{"formula": "Hf2Al3", "sg": "Fdd2", "xc": "r2SCAN", "elastic constant (C44) [GPa]": 80.3, "elastic constant (C55) [GPa]": 87.0, "elastic constant (C66) [GPa]": 46.3}
{"formula": "Cs4TlCe3Se8", "sg": "R-3m", "xc": "r2SCAN+rVV10", "nearest neighbours (Ce–Se) [Å]": 2.94, "nearest neighbours (Tl–Se) [Å]": 3.05, "nearest neighbours (Cs–Se) [Å]": 3.54}
{"formula": "YTi₄Co₅", "sg": "P4/mmm, tetragonal", "xc": "r2SCAN", "nearest neighbours (Ti–Co) [Å]": 2.52, "nearest neighbours (Y–Co) [Å]": 2.93}
{"formula": "Pb₂WF₈", "sg": "P1̄, triclinic", "xc": "r2SCAN+U+rVV10", "formation energy [eV/atom]": -2.7}
{"formula": "Cs₃InBi₂", "sg": "Ibam, orthorhombic", "xc": "r2SCAN+rVV10", "nearest neighbours (In–Bi) [Å]": 3.01, "nearest neighbours (Cs–Bi) [Å]": 3.80}
{"formula": "Co₃ZnGa₂", "sg": "P4/mmm, tetragonal", "xc": "r2SCAN", "volume [Å³/atom]": 12}
{"formula": "Nb₃ZnC₂", "sg": "P6₃/mmc, hexagonal", "xc": "r2SCAN", "states at the Fermi level per eV per atom of its element (Nb 4d)": 0.62, "states at the Fermi level per eV per atom of its element (Zn 3d)": 0.024, "states at the Fermi level per eV per atom of its element (C 2p)": 0.095}
{"formula": "MnGeOS", "sg": "P4/nmm", "xc": "r2SCAN", "nearest neighbours (Mn–O) [Å]": 2.03, "nearest neighbours (Ge–S) [Å]": 2.37}
{"formula": "Rb2Li2ThSe4", "sg": "C2/m", "xc": "r2SCAN + SOC", "valence spin splitting [meV]": 0.00, "valence spin splitting coefficient α [eV Å]": 0.00, "conduction spin splitting [meV]": 0.00, "conduction spin splitting coefficient α [eV Å]": 0.00}
{"formula": "Zn(IO₃)₂·2H₂O", "sg": "P1̄, triclinic", "xc": "r2SCAN+rVV10", "elastic constant (C24) [GPa]": 6.0, "elastic constant (C25) [GPa]": -2.5, "elastic constant (C26) [GPa]": -6.5, "elastic constant (C34) [GPa]": 8.2, "elastic constant (C35) [GPa]": -10.9, "elastic constant (C36) [GPa]": -4.3}
{"formula": "Pd8CuBi2", "sg": "C2/m", "xc": "r2SCAN", "absorption of a small sphere in water (400 to 700 nm) [μm²/μm³]": 20, "absorption of a small sphere in water (700 to 1350 nm) [μm²/μm³]": 4.8}
{"formula": "NiAuSn", "sg": "Pnma, orthorhombic", "xc": "r2SCAN", "plasma frequency [eV]": 4.84, "rms Fermi velocity [×10⁵ m/s]": 6.01, "resistivity times mean free path [×10⁻¹⁶ Ω m²]": 13.3, "lowest plasma frequency [eV]": 4.07, "highest plasma frequency [eV]": 5.62, "resistivity times mean free path along best axis [×10⁻¹⁶ Ω m²]": 9.91}
{"formula": "MnMoS₄", "sg": "P6̄m2, hexagonal", "xc": "r2SCAN+rVV10", "hole mass (in the ab plane) [m_e]": 0.89, "hole mass (along c) [m_e]": 0.52}
{"formula": "Ta₂CrFe", "sg": "Cmcm, orthorhombic", "xc": "r2SCAN", "reflectance (450 nm) [%]": 56, "reflectance (550 nm) [%]": 59, "reflectance (633 nm) [%]": 60, "reflectance (650 nm) [%]": 59}
{"formula": "Hf₃TeCl₇", "sg": "Cm, monoclinic", "xc": "r2SCAN+rVV10", "net magnetic moment [μB/atom]": 0.0}
{"formula": "K2CaCuCl5", "sg": "Cmc21", "xc": "r2SCAN+rVV10", "formation energy [eV/atom]": -2.1}